{"compound": "GaRu4Ti5(110) slab", "space_group": "P4/mmm", "system": "8.7 Å thick film", "method": "hybrid DFT (HSE06)", "N(E) within ~0.2 eV of EF [states/eV per atom]": 0.507}